Calculated properties

- Hf2NbAl in P4/mmm: SCAN atomic volume 18.9 Å3/atom
- Na3O4F in I4/mmm: DFT (PBEsol) calculated band gap 0.00 eV
- GaPd2Mn in Fm-3m: hybrid DFT (HSE06) calculated band gap 0.00 eV
- Cu2NiCo in P4/mmm: DFT (r2SCAN) formation energy per atom 0.14 eV/atom
- TiSc in P-6m2, 3/3 superlattice: DFT-LDA DOS within ~0.4 eV of EF 1.443 states/eV per atom, largest local magnetic moment (spin contribution) 0.000 μB
- Pt3PdZr4Ge4 in P-43m: DFT (PBEsol) elastic stiffness coefficient c44 77.72 GPa, νH 0.320, polycrystalline longitudinal elastic wave velocity vl 4.953 km s⁻¹, isotropic aggregate VS 2.550 km s⁻¹, θD from the mean sound velocity 317.8 K
- AuCa2P in R3m: DFT (PBEsol) formation energy per atom -0.84 eV/atom
- AuAg2Pd6Mg3 in C2/m, +1.6% (001) biaxial strain, out-of-plane dimension fixed: hybrid DFT (HSE06) DOS within ~0.4 eV of EF 0.215 states/eV per atom, strain energy per atom 6.892 meV/atom, average in-plane normal stress (+ tensile, − compressive) 4.119 GPa